First-principles data

## tetragonal Au1 Hf4 Rh1 (P4/mmm)
DFT (r2SCAN) results
density of states within about 0.4 eV of the Fermi energy: 0.538 states/eV per atom

## RuCo2NiRh2Al6 (Pmm2)
HISS results
density of states within about 0.4 eV of the Fermi energy: 0.161 states/eV per atom
enthalpy of mixing ΔH_mix from the Pmm2 end members RuCo2Ni3Al6 and RuCo2Rh3Al6: 33.06 meV per atom

## chalcopyrite CuBS2, Fe at the Cu position, substitution level 1/8
DFT (r2SCAN) results
net spin magnetic moment per cell: 3 μB
maximum local spin moment: 2.650 μB

## MgO (Fm-3m), V substituting for Mg, 1 in 27
mBEEF results
calculated occupied-unoccupied gap: 2.255 eV